Computed values

- polar orthorhombic (Pca21) ZrO2 with Lu on 6.25% of the cation sites and compensating vacancies on 1.56% of the O sites, (001) film at 0% biaxial strain, one quasi-random Zr30Lu2O63 cell, uniform polarization reversal through the tetragonal structure: PBEsol (remark: not checked against measurements) barrier height for polarization switching 31.8 meV per formula unit, energy difference between the reversed and initial states at fixed dopant positions 8.4 meV per formula unit, Ps = ΔP/2 along the c axis 49.6 μC/cm²
- wurtzite GaN with 33.3% Ca and 16.7% Nb on the cation sublattice, stress-free, one quasi-random Ga24Ca16Nb8N48 cell, uniform polarization reversal through the layered hexagonal structure: r2SCAN+rVV10 (remark: not checked against measurements) barrier height for polarization switching 115.1 meV per formula unit, energy difference between the reversed and initial states at fixed dopant positions -14.1 meV per formula unit, Ps = ΔP/2 along the c axis 107.9 μC/cm²
- polar orthorhombic Hf0.5Zr0.5O2 (space group 29) with cation-site Sr at 3.12% and compensating O vacancies on 1.56% of the O sublattice, (111) film at 0% biaxial strain, one quasi-random Zr16Hf15SrO63 cell, uniform polarization reversal through the tetragonal structure: LDA (remark: not checked against measurements) barrier height for polarization switching 51.7 meV per formula unit, energy difference between the reversed and initial states at fixed dopant positions 27.9 meV per formula unit, Ps = ΔP/2 along the c axis 51.2 μC/cm²
- wurtzite GaN with In on 16.7% of the cation sites, (0001) film at -2% biaxial strain, one quasi-random Ga40In8N48 cell, lowest unconstrained path found for polarization reversal in 48 formula units: HSE06 on r2SCAN+rVV10 geometries (remark: not checked against measurements) barrier height for polarization switching 119.2 meV per formula unit
- polar Pca2₁ phase of HfO2 with 12.5 cat.% Y and compensating vacancies on 3.12% of O sites, the Y filling adjacent cation planes perpendicular to b in turn, stress-free, Hf28Y4O62 cell, uniform polarization reversal with the polar and spacer layers swapping roles: r2SCAN+rVV10 (remark: not checked against measurements) barrier height for polarization switching 60.7 meV per formula unit, energy difference between the reversed and initial states at fixed dopant positions 35.8 meV per formula unit, Ps = ΔP/2 along the c axis 43.0 μC/cm²
- polar orthorhombic (Pca21) Hf0.5Zr0.5O2 with Al on 6.25% of the cation sites and Ta on 6.25% of the cation sites, (001) film at 0% biaxial strain, one quasi-random Hf14Zr14Al2Ta2O64 cell, uniform polarization reversal with the polar and spacer layers swapping roles: r2SCAN (remark: not checked against measurements) barrier height for polarization switching 34.5 meV per formula unit, energy difference between the reversed and initial states at fixed dopant positions 9.7 meV per formula unit, Ps = ΔP/2 along the c axis 45.1 μC/cm²
- orthorhombic Pca2₁ ZrO2, (101) film at +2% biaxial strain, uniform polarization reversal through the tetragonal structure: LDA (remark: not checked against measurements) barrier height for polarization switching 25.4 meV per formula unit, Ps = ΔP/2 along the c axis 50.8 μC/cm²
- polar orthorhombic ZrO2 (space group 29) with cation-site Ga at 6.25% and compensating O vacancies on 1.56% of the O sublattice, (001) film at +2% biaxial strain, one quasi-random Zr30Ga2O63 cell, uniform polarization reversal with oxygen crossing the cation planes, through Pbcm: HSE06 on r2SCAN+rVV10 geometries (remark: not checked against measurements) barrier height for polarization switching 191.5 meV per formula unit
- polar orthorhombic (Pca21) Hf0.5Zr0.5O2 with Sn on 6.25% of the cation sites, (111) film at +2% biaxial strain, one quasi-random Hf15Zr15Sn2O64 cell, uniform polarization reversal with oxygen crossing the cation planes, through Pbcm: r2SCAN+rVV10 (remark: not checked against measurements) barrier height for polarization switching 171.0 meV per formula unit, energy difference between the reversed and initial states at fixed dopant positions 4.6 meV per formula unit, Ps = ΔP/2 along the c axis 74.0 μC/cm², out-of-plane spontaneous polarisation 42.3 μC/cm²
- wurtzite ZnO with 4.17% Na and 4.17% Al on the cation sublattice, stress-free, one quasi-random Zn44Na2Al2O48 cell, uniform polarization reversal through the layered hexagonal structure: PBEsol (remark: not checked against measurements) barrier height for polarization switching 108.1 meV per formula unit, energy difference between the reversed and initial states at fixed dopant positions 1.5 meV per formula unit, Ps = ΔP/2 along the c axis 85.2 μC/cm²
- Sc/V co-substituted Pca2₁ ZrO2 (Sc on 9.38% of cation sites, V on 9.38% of cation sites), stress-free, one quasi-random Zr26Sc3V3O64 cell, uniform polarization reversal through the tetragonal structure: HSE06 on r2SCAN+rVV10 geometries (remark: not checked against measurements) barrier height for polarization switching 25.1 meV per formula unit
- polar orthorhombic Hf0.5Zr0.5O2 (space group 29) with cation-site Ba at 6.25% and compensating O vacancies on 3.12% of the O sublattice, (111) film at 0% biaxial strain, one quasi-random Hf15Zr15Ba2O62 cell, lowest unconstrained path found for polarization reversal in 32 formula units: LDA (remark: not checked against measurements; the path passes a structure below both polar states) barrier height for polarization switching 23.2 meV per formula unit
- Y/V co-substituted Pca2₁ ZrO2 (Y on 3.12% of cation sites, V on 3.12% of cation sites), stress-free, one quasi-random Zr30YVO64 cell, uniform polarization reversal with the polar and spacer layers swapping roles: LDA (remark: not checked against measurements) barrier height for polarization switching 23.8 meV per formula unit, energy difference between the reversed and initial states at fixed dopant positions -1.2 meV per formula unit, Ps = ΔP/2 along the c axis 52.4 μC/cm²
- polar orthorhombic (Pca21) Hf0.5Zr0.5O2 with Ba on 3.12% of the cation sites and Ta on 6.25% of the cation sites, stress-free, one quasi-random Zr15Hf14Ta2BaO64 cell, uniform polarization reversal through the tetragonal structure: r2SCAN+rVV10 (remark: not checked against measurements) barrier height for polarization switching 53.3 meV per formula unit, energy difference between the reversed and initial states at fixed dopant positions -8.3 meV per formula unit, Ps = ΔP/2 along the c axis 54.0 μC/cm²
- polar orthorhombic Hf0.5Zr0.5O2 (space group 29) with cation-site Ga at 12.5% and compensating O vacancies on 3.12% of the O sublattice, (001) film at -2% biaxial strain, one quasi-random Hf14Zr14Ga4O62 cell, lowest unconstrained path found for polarization reversal in 32 formula units: HSE06 on r2SCAN+rVV10 geometries (remark: not checked against measurements; may be too low) barrier height for polarization switching 40.9 meV per formula unit
- wurtzite ZnO with S on 8.33% of the anion sites, stress-free, Zn48O44S4 cell, uniform polarization reversal through the layered hexagonal structure: PBEsol (remark: not checked against measurements) barrier height for polarization switching 156.0 meV per formula unit, energy difference between the reversed and initial states at fixed dopant positions 0.0 meV per formula unit, Ps = ΔP/2 along the c axis 83.4 μC/cm²
- Sc/V co-substituted Pca2₁ ZrO2 (Sc on 6.25% of cation sites, V on 6.25% of cation sites), stress-free, one quasi-random Zr28Sc2V2O64 cell, lowest unconstrained path found for polarization reversal in 32 formula units: PBEsol (remark: not checked against measurements) barrier height for polarization switching 8.4 meV per formula unit
- polar orthorhombic ZrO2 (space group 29) with cation-site Be at 3.12% and compensating O vacancies on 1.56% of the O sublattice, (001) film at 0% biaxial strain, one quasi-random Zr31BeO63 cell, lowest unconstrained path found for polarization reversal in 32 formula units: HSE06 on r2SCAN+rVV10 geometries (remark: not checked against measurements) barrier height for polarization switching 16.2 meV per formula unit
- polar orthorhombic (Pca21) HfO2 with Gd on 6.25% of the cation sites and compensating vacancies on 1.56% of the O sites, (111) film at 0% biaxial strain, one quasi-random Hf30Gd2O63 cell, uniform polarization reversal through the tetragonal structure: PBEsol (remark: not checked against measurements; the tetragonal structure is distorted) barrier height for polarization switching 55.2 meV per formula unit, energy difference between the reversed and initial states at fixed dopant positions 20.9 meV per formula unit, Ps = ΔP/2 along the c axis 49.4 μC/cm²
- polar orthorhombic HfO2 (space group 29) with cation-site Er at 6.25% and compensating O vacancies on 1.56% of the O sublattice, (111) film at +2% biaxial strain, one quasi-random Hf30Er2O63 cell, uniform polarization reversal with the polar and spacer layers swapping roles: r2SCAN+rVV10 (remark: not checked against measurements; another path to the same state is lower) barrier height for polarization switching 74.2 meV per formula unit
- polar orthorhombic (Pca21) ZrO2 with Er on 6.25% of the cation sites and compensating vacancies on 1.56% of the O sites, (001) film at +2% biaxial strain, one quasi-random Zr30Er2O63 cell, uniform polarization reversal with the polar and spacer layers swapping roles: LDA (remark: not checked against measurements; probably an upper bound) barrier height for polarization switching 20.0 meV per formula unit
- wurtzite AlN with Mg on 8.33% of the cation sites and Ti on 8.33% of the cation sites, (0001) film at +2% biaxial strain, one quasi-random Al40Mg4Ti4N48 cell, lowest unconstrained path found for polarization reversal in 48 formula units: HSE06 on r2SCAN+rVV10 geometries (remark: not checked against measurements) barrier height for polarization switching 69.4 meV per formula unit
- polar orthorhombic Hf0.75Zr0.25O2 (space group 29) with cation-site La at 12.5% and compensating O vacancies on 3.12% of the O sublattice, stress-free, one quasi-random Hf21Zr7La4O62 cell, uniform polarization reversal with the polar and spacer layers swapping roles: r2SCAN (remark: not checked against measurements) barrier height for polarization switching 88.4 meV per formula unit, energy difference between the reversed and initial states at fixed dopant positions 80.9 meV per formula unit, Ps = ΔP/2 along the c axis 38.4 μC/cm²
- wurtzite GaN with 4.17% Sr and 4.17% Sn on the cation sublattice, stress-free, one quasi-random Ga44Sr2Sn2N48 cell, uniform polarization reversal through the layered hexagonal structure: r2SCAN (remark: not checked against measurements) barrier height for polarization switching 461.0 meV per formula unit, energy difference between the reversed and initial states at fixed dopant positions 3.6 meV per formula unit, Ps = ΔP/2 along the c axis 129.1 μC/cm²
- polar orthorhombic Hf0.75Zr0.25O2 (space group 29) with cation-site Ba at 6.25% and compensating O vacancies on 3.12% of the O sublattice, stress-free, one quasi-random Hf23Zr7Ba2O62 cell, lowest unconstrained path found for polarization reversal in 32 formula units: PBEsol (remark: not checked against measurements) barrier height for polarization switching 24.2 meV per formula unit
- polar orthorhombic Hf0.75Zr0.25O2 (space group 29) with cation-site Sc at 6.25% and compensating O vacancies on 1.56% of the O sublattice, stress-free, one quasi-random Hf23Zr7Sc2O63 cell, uniform polarization reversal with oxygen crossing the cation planes, through Pbcm: r2SCAN (remark: not checked against measurements) barrier height for polarization switching 169.4 meV per formula unit, energy difference between the reversed and initial states at fixed dopant positions 1.0 meV per formula unit, Ps = ΔP/2 along the c axis 68.2 μC/cm²
- Ba/Ta co-substituted Pca2₁ ZrO2 (Ba on 3.12% of cation sites, Ta on 6.25% of cation sites), stress-free, one quasi-random Zr29Ta2BaO64 cell, uniform polarization reversal with the polar and spacer layers swapping roles: PBEsol (remark: not checked against measurements) barrier height for polarization switching 38.4 meV per formula unit, energy difference between the reversed and initial states at fixed dopant positions 0.3 meV per formula unit, Ps = ΔP/2 along the c axis 54.0 μC/cm²
- wurtzite GaN with 16.7% Zn and 16.7% Si on the cation sublattice, (0001) film at -2% biaxial strain, one quasi-random Ga32Zn8Si8N48 cell, lowest unconstrained path found for polarization reversal in 48 formula units: r2SCAN (remark: not checked against measurements) barrier height for polarization switching 114.6 meV per formula unit
- wurtzite AlN with 8.33% Ga and 8.33% Gd on the cation sublattice, stress-free, one quasi-random Al40Ga4Gd4N48 cell, uniform polarization reversal through the layered hexagonal structure: PBEsol (remark: not checked against measurements) barrier height for polarization switching 223.7 meV per formula unit, energy difference between the reversed and initial states at fixed dopant positions 3.2 meV per formula unit
- wurtzite AlN co-doped with 25% Mg and 25% Zr on the cation sublattice, with the dopants filling adjacent basal planes one after another, stress-free, Al24Mg12Zr12N48 cell, uniform polarization reversal through the layered hexagonal structure: PBEsol (remark: not checked against measurements) barrier height for polarization switching 38.7 meV per formula unit, energy difference between the reversed and initial states at fixed dopant positions 0.0 meV per formula unit, Ps = ΔP/2 along the c axis 116.1 μC/cm²
- Ca/W co-substituted Pca2₁ ZrO2 (Ca on 3.12% of cation sites, W on 3.12% of cation sites), stress-free, one quasi-random Zr30CaWO64 cell, uniform polarization reversal with the polar and spacer layers swapping roles: LDA (remark: not checked against measurements) barrier height for polarization switching 31.6 meV per formula unit, energy difference between the reversed and initial states at fixed dopant positions -0.2 meV per formula unit, Ps = ΔP/2 along the c axis 55.9 μC/cm²
- polar orthorhombic (Pca21) HfO2 with Ti on 6.25% of the cation sites, (001) film at 0% biaxial strain, one quasi-random Hf30Ti2O64 cell, lowest unconstrained path found for polarization reversal in 32 formula units: PBEsol (remark: not checked against measurements) barrier height for polarization switching 32.4 meV per formula unit